First-principles data

Calculations on oxygen vacancy (V_O) close to the interface between amorphous SiO2 and amorphous InGaZnO4 (model 2) (0.5 Å into the a-InGaZnO4 from interface 2) with TASK (remark: one site in one model; the glass itself may hold the carrier; the defect moves or rebonds away from this site; a lower structure may be missing; the same calculation in HSE06 missed its lab check) yield a thermodynamic transition level ε(+2/0) relative to the valence band maximum of amorphous InGaZnO4 of 2.37 eV. With HSE06 hybrid DFT, we obtain for O vacancy in the vicinity of the a-InGaZnO4/a-Al2O3 interface (0.7 Å deep in the a-InGaZnO4 layer measured from interface 2, bonded to 1 Al, 1 Ga and 1 In) (remark: one site in one model; one charge is only metastable; not converged with the cell's size; a lower structure may be missing; this method missed its lab check) a thermodynamic transition level ε(+2/+1) relative to the valence band maximum of amorphous InGaZnO4 of 4.18 eV, a trap level (+2/+1) below EC of a-InGaZnO4 of -1.56 eV, a thermodynamic transition level ε(+2/+1) relative to the valence band maximum of amorphous Al2O3 of 4.06 eV and a trap level (+2/+1) below EC of a-Al2O3 of 1.38 eV.